DFT results

Task: estimate the HSE06 result for a Ni substitutional on Si (Ni_Si) in post-perovskite magnesium metasilicate (1 in 6) (remark: doubtful: two programs disagree under PBEsol).
Answer: substitutional energy 6.18 eV

Task: estimate the r2SCAN result for an Y substitutional on La (Y_La) in LaScZn2 [P4/mmm] (1 in 8).
Answer: substitutional energy -0.07 eV

Q: What does HSE06 give for a Zn substitutional on Si (Zn_Si) in HfNi2Si2 [I4/mmm] (1 in 10) (remark: doubtful: it includes the strain energy of another functional's geometry)?
A: The substitutional energy is 1.89 eV.

Q: What does HSE06 give for a Sn substitutional on In (Sn_In) in InAl4P3Sb2 [R3m] (1 in 4)?
A: The substitutional energy is 1.51 eV.

Q: What does PBEsol give for a Nb substitutional on Ta (Nb_Ta) in TaCoSi [Pnma] (1 in 8)?
A: The substitutional energy is -0.06 eV.

Q: What does HSE06 give for a Te substitutional on Ga (Te_Ga) (site 1 of 2) in monoclinic gallium(III) sulfide (1 in 24)?
A: The substitutional energy is 3.77 eV.

Task: estimate the MACE-MPA-0 (machine-learned potential) result for Se substituting for O in wurtzite ZnO [P63mc] (1 in 24).
Answer: substitutional energy 2.86 eV

Task: estimate the PET-MAD-S 1.6 (machine-learned potential) result for a Zn substitutional on Ag (Zn_Ag) in Mo7Ag [C2/m] (1 in 4).
Answer: substitutional energy -1.60 eV

Task: estimate the rMS-RPBEl result for a Pd substitutional on Al (Pd_Al) in A15 Mo3Al [Pm-3n] (1 in 8) (remark: doubtful: it includes the strain energy of another functional's geometry).
Answer: substitutional energy 1.35 eV

Task: estimate the PBEsol result for Pd substituting for Pt in RhPt2ZnO6 [Cmmm] (1 in 6).
Answer: substitutional energy 0.17 eV

Q: What does r2SCAN give for a Ge substitutional on Si (Ge_Si) in CaNi3Si2 [P6/mmm] (1 in 12)?
A: The substitutional energy is 0.50 eV.

Q: What does N12 give for a Sn substitutional on Bi (Sn_Bi) (site 2 of 2) in SrBi2ZrO6 [R3] (1 in 8)?
A: The substitutional energy is 0.62 eV.

Q: What does PBEsol give for a Co substitutional on Ru (Co_Ru) in Ru2GeSi [Fm-3m] (1 in 16)?
A: The substitutional energy is 0.82 eV.

Q: What does r2SCAN give for a Ti substitutional on Sc (Ti_Sc) in a sheet of scandium oxybromide (1 in 8)?
A: The substitutional energy is 2.10 eV.

Q: What does LDA give for Ir substituting for As (site 3 of 4) in AsS2 [P21] (1 in 8) (remark: doubtful: it includes the strain energy of another functional's geometry)?
A: The substitutional energy is 0.13 eV.

Task: estimate the PBEsol result for a Zr substitutional on Hf (Zr_Hf) (14-fold site) in Hf3Ru4Al [R-3m] (1 in 12).
Answer: substitutional energy 0.21 eV

Q: What does r2SCAN+rVV10 give for an Au substitutional on Ru (Au_Ru) (site 2 of 2) in 6H-barium ruthenate [P63/mmc] (1 in 6)?
A: The substitutional energy is 3.59 eV.

Q: What does PBEsol give for a Ge substitutional on In (Ge_In) (next to 2 As and 2 P) in In3PAsSb [P-4m2] (1 in 12) (remark: doubtful)?
A: The substitutional energy is 0.87 eV.

Q: What does r2SCAN+rVV10 give for a Ta substitutional on Al (Ta_Al) in monoclinic aluminum niobate (1 in 6) (remark: doubtful: it includes the strain energy of another functional's geometry)?
A: The substitutional energy is 2.60 eV.

Q: What does HSE06 give for O substituting for P in Zr5Pb3P [P63/mcm] (1 in 4)?
A: The substitutional energy is -1.13 eV.

Task: estimate the PET-OMat-S (machine-learned potential) result for an Au substitutional on Cu (Au_Cu) in Co9AgCu2 [C2/m] (1 in 8).
Answer: substitutional energy 0.18 eV

Task: estimate the HSE06 result for a Sn substitutional on Si (Sn_Si) in vanadium disilicide [I4/mmm] (1 in 18).
Answer: substitutional energy 2.13 eV

Q: What does HSE06 give for a Sn substitutional on Pd (Sn_Pd) in Cr3PdN [R-3m] (1 in 7) (remark: not the ground state; doubtful)?
A: The substitutional energy is 0.12 eV.

Q: What does LDA give for a Fe substitutional on Rh (Fe_Rh) in Mg4RhCu3 [P4/mmm] (1 in 4) (remark: doubtful: it includes the strain energy of another functional's geometry)?
A: The substitutional energy is 2.25 eV.

Task: estimate the PBEsol result for Ga substituting for Sn in Rh3Sn [I4/mmm] (1 in 8).
Answer: substitutional energy -0.15 eV

Q: What does PBEsol give for a Si substitutional on Ge (Si_Ge) in La4Ge2As [I-42d] (1 in 8)?
A: The substitutional energy is 0.40 eV.

Task: estimate the HSE06 result for a Ru substitutional on Cu (Ru_Cu) in stannite-type copper zinc germanium sulfide (1 in 8) (remark: doubtful: it includes the strain energy of another functional's geometry).
Answer: substitutional energy 1.86 eV

Q: What does PBEsol give for K substituting for Ba in BaIrGa6 [P4/mmm] (1 in 4)?
A: The substitutional energy is 1.72 eV.

Q: What does r2SCAN give for Cu substituting for Al in delafossite AgAlO2 [R-3m] (1 in 7)?
A: The substitutional energy is 6.80 eV.

Q: What does r2SCAN give for an In substitutional on Si (In_Si) in dizirconium silicide [I4/mcm] (1 in 8)?
A: The substitutional energy is 2.08 eV.

Q: What does SevenNet-0 (machine-learned potential) give for an Ir substitutional on Ta (Ir_Ta) in D022 tantalum trialuminide (1 in 9)?
A: The substitutional energy is -0.95 eV.

Task: estimate the r2SCAN+SOC result for a Sn substitutional on Hf (Sn_Hf) in Ti3Hf2C2N3 [R-3m] (1 in 8).
Answer: substitutional energy 6.35 eV